Calculated properties

Formula & Symmetry & Case & Theory & Remark & Result \\
\hline
tricarbonyl(1,3-cyclohexadiene)ruthenium adsorbed on bare Cu(111) & - & non-dissociative adsorption, θ = 1.14 nm⁻² & r2SCAN+rVV10 & at best metastable, as a reacted form is lower in r2SCAN+rVV10 & shortest C-Cu bond length between adsorbate and surface 1.94 Å; largest change in Ru-C bond length on adsorption 0.236 Å; largest adsorption-induced change in C-C bond length -0.042 Å; largest change in C-O bond length on adsorption 0.028 Å \\
rutile TiO2 with 1 Sc for Ti and 1 interstitial H in 8 formula units & - & lowest arrangement found, stress-free, space group P1 & r2SCAN+rVV10 & not checked against measurements & average bond length at the Ti sites 1.946 Å; shortest Ti bond length 1.832 Å; ECN of Ti 5.6; largest Ti displacement magnitude u$_{max}$ from ideal positions 0.21 Å; average bond length at the Sc sites 2.082 Å; shortest Sc bond length 2.065 Å \\
gas-phase dissociative electron attachment e⁻ + GaMe2(OEt) → GaMe(OEt)⁻ + CH3 & - & - & B2GP-PLYP-D3(BJ)//ωB97X-D3(BJ) & not checked against measurements & E$_{th}$ (thermochemical, 0 K) 1.73 eV \\
gas-phase reaction Cu(hfac)(C2Me2) → Cu(hfac) + butyne & - & C2Me2: 2-butyne, butyne: 2-butyne, hfac: hexafluoroacetylacetonato & ωB97M-V//PBE0-D3(BJ) & this method missed its lab check & bond-breaking enthalpy at 298 K 159.0 kJ mol⁻¹; Gibbs free energy of reaction at 298 K and 1 bar 110 kJ mol⁻¹; Gibbs free energy of reaction at 500 K and 1 bar 74 kJ mol⁻¹; Gibbs free energy of reaction at 700 K and 1 bar 38 kJ mol⁻¹ \\
HCOOH* dissociation to COOH* + H* on Br/Mo(110) with 5.3 Br atoms/nm² & - & surface cell area 1.12 nm² & RPBE//rev-vdW-DF2 & the barrier may be too high, as the path starts above the reactants' lowest state; the layer rearranges into a higher form than its reference, and a lower one may exist & transition-state destabilisation relative to the clean surface, both energies referenced to the gas (positive = less stable) 0.83 eV \\
low-density a-InGaZnO$_4$ model with ρ = 5.53 g·cm⁻³ & - & O atom (bonded to 1 In, 1 Ga and 1 Zn at 1.81 to 2.16 Å), no defects, quench #1 & LAK on r2SCAN geometries & such values missed their lab check; a learned potential made the glass; the sign means little, as η is near 1 & C_Q(¹⁷O) -3.20 MHz \\
HZO & Pc & missing Hf atom paired with H in an interstitial position (v$_{\mathrm{Hf}}$–H$_{\mathrm{i}}$), polar orthorhombic phase, Hf and Zr in alternate (001) planes, charge -1, atom: O with 1 H at 0.98 Å and 2 Zr at 2.09 to 2.17 Å, 1.0 Å from the defect & r2SCAN ΔSCF & such values missed their lab check & oxygen 1s core-electron binding energy minus its value at the same site in the defect-free lattice 1.22 eV; O 1s core-level binding energy shift relative to the average over O sites in the perfect crystal 1.00 eV; initial-state contribution to the O 1s core-level shift relative to the same site in the perfect crystal 0.52 eV; final-state contribution to the O 1s core-level shift relative to the same site in the perfect crystal 0.70 eV \\
amorphous In-Ga-Zn oxide (In:Ga:Zn = 1:3:6) & - & O atom (neighbours Ga at 1.82 Å (which has 4 O), Ga at 1.83 Å (4 O), Zn at 2.17 Å (5 O); 2.45 Å from the defect) at interstitial H (charge -1; as H on metal; nearest metals Ga at 1.6 Å, Zn at 1.9 Å, Zn at 2.6 Å, Ga at 2.7 Å and Ga at 3.1 Å) & r2SCAN ΔSCF & not checked against measurements; a learned potential made the glass; usually not the lowest form at this charge; without the cell's charged background, about 0.2 eV higher per unit of positive charge & O 1s chemical shift in binding energy, referenced to the average of all O sites in the defect-free film -0.34 eV \\
gaseous ReCl3 & - & name: rhenium trichloride & PBE0-D3(BJ)//ωB97X-D3(BJ) & not checked against measurements; a ground state's spin is unsure; the ion may have a lower form & electron affinity (adiabatic) 2.36 eV; VDE (anion) 3.00 eV \\
free-standing HfO$_2$ slab (parent phase: monoclinic P21/c, orientation: (010), cation layers: 6) & - & relaxed in-plane lattice parameters, as-cut surface areas, clean surfaces & r2SCAN+rVV10 & not checked against measurements & average Bader charge on the cations of cation plane 1, counting inwards from the surface (mean of the two sides) 2.60 e; average Bader charge on the cations of cation plane 2, counting inwards from the surface (mean of the two sides) 2.64 e; average Bader charge on the cations of cation plane 3, counting inwards from the surface (mean of the two sides) 2.65 e \\
gaseous SiCl2(NEt2) & - & name: dichloro(diethylamido)silicon & ωB97M-V//ωB97X-D3(BJ) & - & energy of the relaxed cation relative to the cation at the neutral geometry -1.17 eV; anion relaxation energy (E$_{relaxed}$ − E$_{neutral}$ geometry) -1.14 eV \\
hafnium mononitride & Fm-3m & neutral missing N atom (v$_{\mathrm{N}}$) & PBEsol on r2SCAN geometries & not checked against measurements & formation energy referenced to N$_2$ 3.40 eV \\
diamond cubic silicon & - & substitutional C paired with Cr in an interstitial position (C$_{\mathrm{Si}}$–Cr$_{\mathrm{i}}$), charge 0, spin 2, about Cs symmetry, nucleus: Si with 4 Si at 2.35 to 2.38 Å, 5.02 Å from the atom with the most spin, mean of 2 alike & HSE & - & spin density integrated over the atom's Voronoi cell 0.012 electrons; N$_s$↑ − N$_s$↓ in the atom's PAW sphere 0.002 electrons; local p-channel spin population (PAW-sphere projection) 0.002 electrons; integrated d spin density inside the atomic PAW sphere 0.001 electrons \\
Ru(C6H6)(chd) adsorbed on Ru(10-15) precovered with 11.8 H per nm² & - & 1.69 nm² cell, chd: 1,3-cyclohexadiene & optB88-vdW//rev-vdW-DF2 & the same calculation in rev-vdW-DF2 missed its lab check on clean surfaces; an adsorbed state may be short-lived & weakening of adsorption relative to the clean surface (positive if weaker) 1.44 eV \\
the aqueous cleavage of the Si-O bond of Si(NHSiH3)(OSiH3)(OH)-OSiH3 (a cluster model of silicon oxynitride) by HF2⁻ & - & 3 further explicit waters, etchant at 1 mol/L, associative path & ωB97M-V/C-PCM//B3LYP-D4 & this method missed its lab check; in ωB97M-V/SMD it lies below a neighboring minimum, so is no barrier from that side; the vibrations don't confirm a saddle & ΔG‡(TS2, H transfer) measured from the separated reactants at 25 °C 31.1 kJ mol⁻¹ \\
the gas-phase ligand exchange RhH(CO)4 + SiH2Cl2 → RhCl(CO)4 + SiH3Cl & - & - & PW6B95-D3(BJ)//ωB97X-D3(BJ) & not checked against measurements; part of the path wasn't followed, so the barrier may be higher & singlet TS enthalpy relative to isolated reactants (T = 298 K) 127.0 kJ mol⁻¹ \\
the reaction RhCp(CO)2* + H* → Rh(CO)2* + CpH* on Rh(111) precovered with 12.7 H per nm² & - & 1.57 nm² cell & r2SCAN+rVV10//rev-vdW-DF2 & the same calculation in rev-vdW-DF2 missed its lab check on clean surfaces' barriers; the barrier may be too high, as the path starts above the reactants' lowest state; no saddle was found on the path; the slab's lower magnetic state isn't used & E$_a$ along the proposed path (from separately adsorbed reactants) 2.73 eV \\
hydroxylated wurtzite ZnO(0001) (5.6 bridging OH/nm²) & - & reaction aniline → NHPh* + H* (by N-H scission), 1.08 nm² supercell & HSE06-D3(BJ)//r2SCAN+rVV10 & r2SCAN+rVV10 missed its lab check on barriers; the polar slab has an unscreened field & ΔE$_{TS}$ (vs. separated reactants) -1.33 eV \\
scandium trialuminide & Pm-3m & - & RPBE on rescaled r2SCAN geometries & not checked against measurements & bulk Sharvin conductance per unit area in the [010] direction at 300 K 0.574 ×10¹⁵ S/m² \\
a-InZnO (In:Zn = 1:1) & - & Zn atom (neighbours O at 1.96, 1.98, 2.00 and 2.14 Å; H at 1.72 Å; nearest metal In at 3.06 Å; 1.72 Å from the defect) at interstitial H (charge 0; as H on metal; nearest metals Zn at 1.7 Å, Zn at 1.9 Å, Zn at 2.5 Å, Zn at 3.1 Å and Zn at 3.1 Å) & HSE06 on r2SCAN geometries & a learned potential made the glass; the structure isn't a minimum in HSE06; the isotropic part lacks core polarization; this form is never the stable one in HSE06 & isotropic value of the ⁶⁷Zn hyperfine A tensor -36.8 MHz; smallest-magnitude ⁶⁷Zn A-tensor principal component -20.0 MHz; zinc-67 principal hyperfine parameter A of intermediate magnitude -39.6 MHz; ⁶⁷Zn hyperfine coupling A$_{zz}$ (largest-magnitude principal value) -50.9 MHz \\
rutile TiO2 with 2 Ga for Ti and 1 O vacancy in 8 formula units & - & lowest arrangement found, (110) film clamped to the lattice of SnO2, space group P1, the ideal rutile cell's axes a ≤ b, single domain at 0 K and fixed strain & LDA & the same calculation in r2SCAN+rVV10 missed its lab check; for one orientation of the dopants; the cell is polar, so this may be a frozen ferroelectric's response; undoped rutile TiO2 comes out much too soft & isotropic average of the static dielectric tensor 43.8; out-of-plane static κ 32.4; total (electronic + ionic) dielectric constant along a 41.9; static dielectric constant along b 48.8; static relative permittivity along the c axis 40.7 \\
gaseous methylamine (MeNH2) & - & C atom (bonded to 3 H and N), in the isolated-molecule limit & RPBE ΔSCF on r2SCAN+rVV10 geometries & - & E$_B$(C 1s) (E$_{vac}$ = 0, calibrated to one experimental line) 291.57 eV; ΔBE(C 1s) vs. gas-phase CH$_4$ (reference C bonded to 4 H) 0.73 eV \\
a-InGaO (In:Ga = 3:1) & - & O atom (bonded to 3 In and 1 Ga; 3.69 Å from the defect) at interstitial H (charge +1; as a hydroxyl; nearest metals Ga at 2.4 Å, In at 2.5 Å, Ga at 2.5 Å, In at 2.5 Å and In at 2.6 Å) & r²SCAN & not checked against measurements; a learned potential made the glass; the structure isn't a minimum in HSE06; without the cell's charged background, about 0.2 eV higher per unit of positive charge; with the core hole its sign may differ & initial-state O 1s core-level binding energy shift relative to the O average in the defect-free film -0.26 eV; initial-state contribution to the O 1s binding energy shift, referenced to the same atom with no defect present 0.04 eV \\
aluminum nitride & F-43m & antiphase boundary with (110) as its boundary plane, after in-plane rigid-body translation from the ideal structure, repeat period 30 Å & HSE06 on r2SCAN geometries & not checked against measurements & calculated bandgap narrowing 3.353 eV; VBM shift relative to the perfect crystal 2.804 eV; CBM shift relative to the perfect crystal -0.549 eV; calculated band gap of the perfect crystal 4.544 eV \\
BuPO3H2 adsorbed on hydroxylated anatase TiO2(001), with 4.7 terminal OH per nm² & - & coverage 0.78 per nm², intact & HSE06-D3//r2SCAN+rVV10 & not checked against measurements; the real surface's reconstruction is left out & adsorption energy (negative if bound) -1.81 eV \\
bare TiSi$_2$ (C54) (001) & - & reaction C5H13O2Si* → C3H7* + C2H6O2Si* at a full inhibitor layer of trimethoxy(propyl)silane (bound by Si(nPr)(OMe)3 → SiC5H13O2* + CH3O*; 1.3 per nm²), 1.57 nm² supercell & optB88-vdW//r2SCAN+rVV10 & r2SCAN+rVV10 missed its lab check on layers' densities and losses; the slab has a lower form & activation energy 1.88 eV \\
gas-phase dissociation RhCp(cod) → RhCp + cod & - & cod: 1,5-cyclooctadiene & ωB97M-V//ωB97X-D3(BJ) & not checked against measurements & energy required to break the bond at T = 0 K 3.38 eV \\
gaseous AlH(NHtBu)⁻ & - & singlet, anion of: (tert-butylamido)hydridoaluminium & ωB97X-D3(BJ) & - & Al partial atomic charge (Hirshfeld) -0.30 e; Hirshfeld charge q of the H atom bonded only to the central Al -0.25 e; Hirshfeld charge on the tert-butylamido ligand -0.44 e \\
amorphous InGaZnO_x (In/Ga/Zn molar ratio 3/1/1) & - & O atom (bonded to 2 In, 1 Ga and 1 Zn; 3.28 Å from the defect) at interstitial H (charge -1; as H on metal; nearest metals Zn at 1.7 Å, In at 1.9 Å, In at 3.0 Å, In at 3.3 Å and Ga at 3.4 Å) & r²SCAN & not checked against measurements; a learned potential made the glass; usually not the lowest form at this charge; without the cell's charged background, about 0.2 eV higher per unit of positive charge; with the core hole its sign may differ & initial-state O 1s core-level binding energy shift relative to the O average in the defect-free film 0.47 eV; initial-state contribution to the O 1s binding energy shift, referenced to the same atom with no defect present 0.00 eV \\
OH-terminated amorphous SiO$_2$ (4.1 OH/nm²) & - & reaction O-SiHMe2* + H2O → O-SiMe2(OH)* + H2 (co-reactant's ligand exchange; following O-H* + SiH2Me2 → O-SiHMe2* + H2; the grafted Si is bonded to one O of the surface), 1.45 nm² surface cell & transition-state theory on ωB97M-V//r2SCAN+rVV10 & r2SCAN+rVV10 missed its lab check on barriers; one patch of a glass that a learned potential made & log10 of the number of barrier crossings per second per free site from the gas at 1 Torr, 100 °C -12.1; log10 of the number of barrier crossings per second per free site from the gas at 1 Torr, 200 °C -9.4; log10 of the number of barrier crossings per second per free site from the gas at 1 Torr, 300 °C -7.7; log10 of the number of barrier crossings per second per free site from the gas at 1 Torr, 400 °C -6.5; common logarithm of the rate constant in s⁻¹ for the adsorbed reactant to cross the barrier at 100 °C -7.9; common logarithm of the rate constant in s⁻¹ for the adsorbed reactant to cross the barrier at 200 °C -4.1 \\
cleavage of the Si–H bond in SiH(SiH$_3$)$_2$-H (Si cluster model) by aqueous HF$_2$⁻ & - & associative attack at 1 molar etchant, with 3 more water molecules included explicitly & DLPNO-CCSD(T)/CBS//B3LYP-D4 plus ωB97M-V/SMD solvation & this method missed its lab check & free energy of the pre-reaction complex with respect to the isolated reactants at 25 °C 33.0 kJ mol⁻¹; Gibbs free energy of the first transition state (Si-F bond formation and 2 H transfers) relative to the separated reactants at 25 °C 84.1 kJ mol⁻¹; ΔG(separated reactants → intermediate adduct) at 25 °C 75.3 kJ mol⁻¹; ΔG$_{TS2}$ (Si-H breaking + H transfer, T = 25 °C, relative to the free reactants) 87.4 kJ mol⁻¹; G(product complex) − G(separated reactants) at 25 °C -37.0 kJ mol⁻¹ \\
free pair of neutral chromium and bismuth atoms & - & lowest state found, referenced to the free atoms & scalar-relativistic CCSD(T) & not checked against measurements; lacks spin-orbit coupling, which matters here & energy relative to the separated atoms at R = 1.1 Å 134.2 eV; energy relative to the separated atoms at R = 1.3 Å 59.59 eV; energy relative to the separated atoms at R = 1.4 Å 39.72 eV; energy relative to the separated atoms at R = 1.5 Å 26.20 eV; energy relative to the separated atoms at R = 1.6 Å 17.02 eV; energy relative to the separated atoms at R = 1.8 Å 6.531 eV \\